formula & space group & method & remark & formation energy [eV per atom] \\
\hline
cubic Fe$_{3}$Pd & Fm-3m & PET-OMat-S (machine-learned potential) & - & 0.09 \\
TaMoRuCo & Pmmm & PBE & - & -0.05 \\
cubic SnTiCaPbO$_{6}$ & F-43m & SevenNet-0 (machine-learned potential) & - & -2.24 \\
monoclinic Sn$_{2}$Ge$_{3}$SSe$_{4}$ & Cm & SCAN & doubtful: it includes the strain energy of another functional's geometry & -0.24 \\
cubic WCuO$_{3}$ & Pm-3m & LAK & doubtful: it includes the strain energy of another functional's geometry & -1.54 \\
orthorhombic ordered In$_{0.6}$Al$_{0.4}$P & Imm2 & r2SCAN & - & -0.52 \\
trigonal ZrPbCO & P3m1 & LDA & doubtful: it includes the strain energy of another functional's geometry & -0.62 \\
hexagonal ordered Ta$_{0.5}$Nb$_{0.5}$N & P-6 & PBEsol & - & -1.34 \\